## cubic Cd1 Pt1 V6 in Pm-3
r2SCAN results
remark: doubtful
phonon-limited resistivity at 300 K: 140.7 μΩ cm

## tetragonal Ca1 F4 Hg1 in P4/mmm
r2SCAN+D3(BJ) results
median energy of the optical transitions: 11.71 eV